DFT results

r²SCAN predicts that C on Al's site next to Y on Al's site in alpha-Al2O3 (space group R-3c) (charge -1) has a Bader charge of O (one atom 2.9 Å from the defect's centre) of -1.64 e, a Bader charge of Al (one atom 3.0 Å from the defect's centre) of 2.51 e, a Bader charge of O (one atom 3.1 Å from the defect's centre) of -1.67 e, a Bader charge of O (one atom 3.3 Å from the defect's centre) of -1.61 e, a Bader charge of O (mean over 2 atoms 3.4 Å from the defect's centre) of -1.65 e and a Bader charge of Al (one atom 3.4 Å from the defect's centre) of 2.50 e. rev-vdW-DF2 predicts that HCO(ads) on Ir(211) precovered with cyclopentadienyl (Cp) groups at 1.6 per nm² (surface cell area 1.82 nm²) has a net Bader charge on the adsorbate of -0.38 e, a work function change on adsorption of -0.03 eV and a highest harmonic wavenumber of the adsorbate of 2875 cm-1. r²SCAN gives an O atom (bonded to 1 In and 3 Zn; 3.84 Å from the defect) at an O vacancy (charge +2; the missing O was bonded to 1 In and 3 Zn; nearest metals In at 1.9 Å, Zn at 2.2 Å, Zn at 2.6 Å, Zn at 3.0 Å and Zn at 3.3 Å) in amorphous ternary oxide containing indium and zinc in a mole ratio of 1 to 1 (remark: such values missed their lab check; a learned potential made the glass; includes a lasting rearrangement of the glass; the sign means little, as η is near 1) a quadrupole coupling C_Q of ¹⁷O of 3.05 MHz and a field-gradient asymmetry η of 0.93. LC-ωPBE-D3(BJ)/SMD//B3LYP-D4 predicts that the breaking of the Si–N bond by aqueous H3PO4 plus H3O⁺ in a Si(OSiH3)(NH2)2-NHSiH3 cluster representing silicon oxynitride (3 additional explicit water molecules, 1 M preassociated etchant, associative pathway) (remark: this method missed its lab check) has a Gibbs energy of the reactant complex relative to the separated reactants (25 °C) of -17.4 kJ/mol, a Gibbs energy of the first transition state relative to the separated reactants (Si-O forms, 25 °C) of -13.1 kJ/mol, a Gibbs energy of the first intermediate relative to the separated reactants (adduct, 25 °C) of -83.1 kJ/mol, a Gibbs energy of the second transition state relative to the separated reactants (Si-O forms, 25 °C) of -44.7 kJ/mol, a Gibbs energy of the second intermediate relative to the separated reactants (adduct, 25 °C) of -75.2 kJ/mol and a Gibbs energy of the third transition state relative to the separated reactants (H transfer, 25 °C) of -73.3 kJ/mol. r²SCAN gives an O atom (bonded to 2 In and 1 Ga; 3.67 Å from the defect) at interstitial H (charge +1; as a hydroxyl; nearest metals In at 2.6 Å, Ga at 2.6 Å, In at 2.7 Å, In at 2.8 Å and In at 3.5 Å) in amorphous In-Ga oxide (In:Ga = 2:1) (remark: such values missed their lab check; a learned potential made the glass; the sign means little, as η is near 1) a quadrupole coupling C_Q of ¹⁷O of -6.02 MHz and a field-gradient asymmetry η of 0.93. r2SCAN+rVV10 gives individual Zr atom on a free-standing 1H-MoSe2 membrane with a defect cut from its upper face by removing one Mo and three Se atoms bonded to it (as adsorbed, incident from above, supercell with 77 atoms in the sheet) a highest filled level relative to the vacuum (on the atom's side) of -5.37 eV and a lowest empty level relative to the vacuum (on the atom's side) of -4.85 eV. transition-state theory on r2SCAN+rVV10 gives the reaction Al-O + NH3 → Al-NH2 + H-O of one molecule with one Al-O bond in amorphous LaAlO3 (at one 1.76 Å bond picked as typical, with the attacked Al bonded to 4 O, and the leaving O to 2 Al and 1 La at angles of 120° and 134° to the bond) (remark: not checked against measurements; a learned potential made the glass; other bonds change too; the attacked bond doesn't fully break; no tunnelling or back reaction) a log10 of the prefactor in s⁻¹ (including the zero-point term, 25 °C) of 15.3, a log10 of the prefactor in s⁻¹ (including the zero-point term, 400 °C) of 14.1 and a log10 of the prefactor in s⁻¹ (including the zero-point term, 900 °C) of 13.8. GGA-PBEsol predicts that randomly placed Hf atoms on W sites in W (space group Im-3m) (3.0 per 100 lattice sites) has a density of states at the Fermi level of 0.42 states/(eV atom). transition-state theory on r2SCAN+rVV10 gives the etch step (*Si)2(*SiI)SiI + H2O(g) → (*Si)2(*SiI)Si(OH) + HI(g) (H2O replacing I) on I/Si(100)-(2×1) with I-Si-Si-I dimers (1.18 nm² surface cell) (remark: this method missed its lab check on barriers; a higher saddle may lie on the way; includes the strain of a crowded layer) a log10 of the rate of crossing the barrier in s⁻¹ (from the gas at 1 Torr, per free site, 25 °C) of -11.2, a log10 of the rate of crossing the barrier in s⁻¹ (from the gas at 1 Torr, per free site, 250 °C) of -5.8, a log10 of the rate of crossing the barrier in s⁻¹ (from the gas at 1 Torr, per free site, 600 °C) of -2.9, a log10 of the rate constant of crossing the barrier in s⁻¹ (from the adsorbed state, 25 °C) of -6.0 and a log10 of the rate constant of crossing the barrier in s⁻¹ (from the adsorbed state, 250 °C) of 0.4. PBEsol on r2SCAN geometries predicts that vacancy-mediated Zn diffusion in Si2Ti (space group Cmcm) (Si-site substitution plus Si vacancy, a < c < b cell convention) (remark: not checked against measurements) has a solute-vacancy binding energy (positive if they attract) of -0.14 eV. PBE0-D3(BJ)/SMD//B3LYP-D4 with 12 explicit outer waters gives the conversion of aqueous [Ce(C3H3O4)(OH)(H2O)6]²⁺ to [Ce(C3H2O4)(OH)(H2O)4]⁺ and H⁺ accompanied by loss of 2 H2O molecules (ligand, in any protonation state: malonate) (remark: the same calculation in ωB97M-V/SMD missed its lab check; the method's mean absolute error on like measurements is 2.2 log units) a pKa at 25 °C of -1.3. LDA gives antipolar orthorhombic (Pbca) HfO2 doped with 6.25 cat.% La, charge-compensated by oxygen vacancies on 1.56% of the O sites (in-plane cell vectors of the polar phase's (001) plane scaled by +2% biaxial strain, own orientation of lowest energy, one special quasi-random Hf30La2O63 cell) (remark: not checked against measurements) an energy relative to the polar Pca21 film of -22.6 meV per formula unit. r²SCAN gives Al on the Hf sublattice at the (-111) twin boundary of monoclinic HfO2 (Hf-site substitution at 0.7 Å from the boundary plane, charge -1, 1.32 nm² per solute atom) (remark: not checked against measurements; no finite-size charge correction; the two grains differ in potential) a segregation energy from a substitutional site in bulk HfO2 (negative if bound) of -0.16 eV. LAK on r2SCAN geometries gives an In atom (bonded to 5 O; to 6 O without the defect; 2.17 Å from the defect) at an O vacancy with one H 2.3 Å away (charge -1; as H on metal; the missing O was bonded to 2 In and 1 Ga; the metals nearest to the vacant site are Ga at 1.4 Å, In at 1.8 Å, In at 2.2 Å, Ga at 3.3 Å and Zn at 3.5 Å) in InGaZnO4 quenched into the amorphous state at 3 K ps⁻¹ (remark: such values missed their lab check, which had only other elements; a learned potential made the glass; metals trap two of the electrons, and in HSE06 such forms are almost never as stable as charge +1) a quadrupole coupling C_Q of ¹¹⁵In of -266 MHz. r2SCAN+rVV10 gives a supported Bi_5 cluster on Mo(110) with a half-monolayer (2×1) adlayer of O in 3-fold hollows (unreacted on the surface) (remark: this method missed its lab check; a larger cell may hold a lower, longer shape; rests on an intact structure that is metastable against reacting with the surface; the flat form isn't level) an energy of the heaped or upright form less the flat-lying form of 0.14 eV. HSE06 ΔSCF on r2SCAN geometries gives a Zn atom (neighbours O at 1.91, 1.91, 2.09 and 2.21 Å; nearest metal Ga at 3.12 Å; 2.15 Å from the defect) at an O vacancy (charge +2; the missing O was bonded to 2 In and 1 Zn; nearest metals Zn at 2.2 Å, In at 2.3 Å, In at 2.4 Å, Zn at 2.7 Å and In at 3.0 Å) in amorphous mixed oxide of indium, gallium and zinc in the atomic proportions 3:1:2 (remark: not checked against measurements; a learned potential made the glass; includes a lasting rearrangement of the glass; without the cell's charged background, about 0.2 eV higher per unit of positive charge) a core-level Zn 2p binding-energy shift (relative to its element's mean in the defect-free film) of 0.20 eV. r²SCAN predicts that the noncentrosymmetric orthorhombic Pca2₁ polymorph of ZrO2 (biaxial strain +2% in the (101) film plane, domain-wall-free polarization switching through the t-phase) (remark: not checked against measurements) has a switching barrier of 24.0 meV per formula unit and a spontaneous polarization (half the charge switched along c) of 44.8 μC/cm². r2SCAN on HSE06 geometries predicts that a Sn atom occupying a Ga lattice site complexed with a N atom occupying an As lattice site in zinc-blende AsGa (space group F-43m) (charge 0, spin 1/2, about C3v symmetry, nucleus: N with 3 Ga at 2.03 Å and 1 Sn at 2.37 Å, part of the defect and with the most spin) (remark: a mean over unlike nuclei or directions; in a test radical the isotropic part was over 25% off the all-electron value) has an isotropic ¹⁴N hyperfine coupling a of 120 MHz and an axial ¹⁴N hyperfine coupling b (A∥ = a + 2b) of 7.79 MHz. B3LYP-D4/C-PCM predicts that the aqueous cleavage of the Ge-Si bond of GeH2(OH)-SiH3 (a cluster model of SiGe) by HF2⁻ with NH4⁺ (3 further explicit waters, etchant at 1 mol/L, its parts already together, direct path with no adduct) (remark: this method missed its lab check; ωB97M-V's barriers for Ge and SiGe are far above those from measured etch rates) has a Gibbs energy rise at 25 °C (between the two points that set ωB97M-V's barrier) of 164.8 kJ/mol. r2SCAN+rVV10 with HSE06 band edges predicts that Cr in an interstitial position in cubic TeZn (remark: a lower state may be missing; the guest may have taken a host atom's site; spin-orbit coupling matters here, and is left out; less sure for a partly filled d or f shell) has a transition level above valence band (0/-1) of 2.18 eV and a transition level below conduction band (0/-1) of 0.15 eV. PBE0-D3(BJ)/SMD//B3LYP-D4 predicts that Ge-Ge bond cleavage by F⁻ in the germanium cluster model GeH2(GeH3)-GeH3 in water (1 M etchant, no further explicit water, direct path not via an adduct) (remark: this method missed its lab check; with so few waters the separated reactants lie too high, so the etchant seems too reactive) has a Gibbs energy of the reactant complex relative to the separated reactants (25 °C) of 17.2 kJ/mol and a Gibbs energy of the product complex relative to the separated reactants (25 °C) of 60.6 kJ/mol. TASK predicts that interstitial boron near the interface of SiO2 on Si3N4 (1.1 Å into the amorphous Si3N4 from interface 2, bonded to 1 N + 2 O at charge +3, bonded to 1 N + 1 O + 1 Si at charge -1) (remark: one site in one model; includes a wider rearrangement of the stack; not converged with the cell's size; the same calculation in HSE06 missed its lab check) has a transition level above valence band of amorphous Si3N4 (+1/-1) of 1.49 eV. PBEsol ΔSCF on r2SCAN geometries predicts that a vacant C site complexed with a Mg atom occupying a Si lattice site in 4H-CSi (4H polytype, charge 0, on the C site with 4 Si at 1.88 to 1.90 Å and the Si site with 4 C at 1.88 to 1.89 Å, atom: Si with 3 C at 1.85 to 1.86 Å, 2.0 Å from the defect) (remark: such values missed their lab check; the frozen core may make Si's shifts 10 to 20% too large) has a core-level Si 2p binding-energy shift (relative to the same site in the perfect crystal) of 0.24 eV and a core-level Si 2p binding-energy shift (relative to the mean over Si's sites in the perfect crystal) of 0.22 eV. GGA-PBEsol gives the band of the antisymmetric Ru-C stretch of CH bonded to two C and Ru (mixed with the skeletal bend at CH bonded to two C and Ru; one mode per cell) at the reacting site before the step O-Ru(C5H5)* + HCOOH → O-Ru(O2CH)* + CpH (earlier: RuCp2 binds at O-H and loses Cp as CpH) on (101)-oriented alpha-cristobalite SiO2 with 4.9 Q3 Si-OH surface sites per nm² (cell area 1.6 nm²) (remark: not checked against measurements) an infrared intensity (per cell, field normal to the surface) of 1.2 km/mol.